Computed values

1. Mo(110) bearing 0.5 ML O at threefold hollow sites, (2×1) ordered, versus amorphous HfO2 terminated by 6.7 OH per nm², initial uptake of MoO2Cl2 with no inhibitor, at 10 Pa precursor: transition-state theory on optB88-vdW//r²SCAN+rVV10 (no better than guessing on published processes) (remark: r2SCAN+rVV10 missed its lab check on sticking probabilities; first steps on ideal surfaces, not a film's selectivity; one patch of a glass that a learned potential made; this approach missed its lab check on selectivity; uptake on O-covered Mo may be too high) decimal logarithm of the uptake-rate ratio O-covered Mo : HfO2 at 250 °C 0.0, decimal logarithm of the uptake-rate ratio O-covered Mo : HfO2 at 400 °C -0.8
2. Si0.5Ge0.5(100)-(2×1), with one H on each dimer atom, reaction GeCl4 → GeCl3* + Cl*, 1.22 nm² cell: HSE06-D3(BJ)//r²SCAN+rVV10 (remark: not checked against measurements; one random arrangement of the alloy; other bonds change too) ΔE, separated reactants → adsorbed products -0.89 eV